Calculated properties

Task: estimate the r²SCAN result for a Mo3Si/BeTe(110) stack.
Answer: specific interface energy γi 1.90 J/m²

Task: estimate the r²SCAN+rVV10 with HSE06 band edges result for monolayer InSe on Cr(110) (remark: the sheet didn't stay whole; this method failed a lab check: a barrier's change between two contacts, against spectra).
Answer: Schottky barrier to the conduction band 0.807 eV and Schottky barrier to the valence band 1.60 eV

Q: What does r²SCAN+rVV10 give for Cd2GeAs4(001) (Pnma)/Rb2TeCl6(100) (Fm-3m)?
A: The ideal work of separation (W_sep) is 0.342 J/m², the shortest film–substrate distance is 2.93 Å and the interfacial dipole is 1.53 eV.

Q: What does r²SCAN+rVV10 give for CoPt(101) (P4/mmm)/PbO(100) (Pbcm)?
A: The shortest film–substrate distance is 2.73 Å and the interfacial dipole is 1.53 eV.

Q: What does r²SCAN+rVV10 with HSE06 band edges give for a PtSeS/WSSe heterobilayer (remark: this method failed a lab check: barrier for holes)?
A: The valence band discontinuity ΔEv (positive if higher in the bottom layer) is 1.40 eV.

Q: What does r²SCAN+rVV10 give for Au(100) (Fm-3m)/FePt(100) (P4/mmm), lattice match 2?
A: The ideal work of separation (W_sep) is 2.95 J/m², the shortest film–substrate distance is 2.58 Å and the Φ(film) − Φ(substrate) is 1.21 eV.

Task: estimate the r²SCAN+rVV10 result for Ti(0001) (P6_3/mmc)/Ba3V2O8(0001) (R-3m) (remark: this method failed a lab check: work of separation).
Answer: ideal work of separation (W_sep) 1.41 J/m²

Task: estimate the r²SCAN+rVV10 with HSE06 band edges result for P4/mmm NbIr(100) on Pnnm PtO2(100) (remark: this method failed a lab check: a barrier's change between two metals on one substrate).
Answer: Schottky barrier to the conduction band 0.871 eV and Schottky barrier to the valence band 1.24 eV

Q: What does r²SCAN+rVV10 with HSE06 band edges give for Ta(111) (Im-3m) on CaGa2As2(10-14) (R-3m) (remark: this method failed a lab check: a barrier's change between two metals on one substrate)?
A: The Schottky barrier to the conduction band is 0.844 eV and the Schottky barrier to the valence band is -0.441 eV.

Task: estimate the r²SCAN+rVV10 with HSE06 band edges result for a WSSe/MgAl2Se4 heterobilayer.
Answer: conduction band discontinuity ΔEc (positive if higher in the top layer) -0.0337 eV

Q: What does r²SCAN+rVV10 give for V(111) (Im-3m)/SnS2(0001) (P-3m1) (remark: this method failed a lab check: work of separation)?
A: The ideal work of separation (W_sep) is 4.52 J/m².

Task: estimate the HSE06 with r²SCAN's spin-orbit shift result for MgCl2 on CdPSe3.
Answer: theoretical band gap of the bottom layer 2.37 eV and theoretical band gap of the top layer 7.44 eV

Q: What does r²SCAN+rVV10 give for MoO3(100) (Pnma)/LaCuO2(01-12) (R-3m)?
A: The ideal work of separation (W_sep) is 0.579 J/m², the shortest film–substrate distance is 2.53 Å and the interfacial dipole is 1.95 eV.

Q: What does r²SCAN+rVV10 give for a Pd(110) contact to 1L SnSe (remark: the sheet didn't stay whole)?
A: The energy per unit area to separate the interface into unrelaxed slabs is 3.34 J/m², the height of the monolayer above the substrate surface is 1.36 Å, the work function Φ of the contact is 4.87 eV and the vacuum level shift on adding the 2D layer is -0.472 eV.

Q: What does r²SCAN+rVV10 give for Ba3V2O8(0001) (R-3m)/WSe2(0001) (P6_3/mmc)?
A: The ideal work of separation (W_sep) is 0.334 J/m², the shortest film–substrate distance is 3.53 Å and the interfacial dipole is -0.428 eV.

Q: What does a dielectric-dependent hybrid + spin-orbit coupling give for the junction between BiAlO3 and LaAlO3 on a (001) NdGaO3 substrate (remark: this method failed a lab check: barrier for electrons)?
A: The conduction band discontinuity ΔEc (positive if higher in the second layer) is 2.03 eV.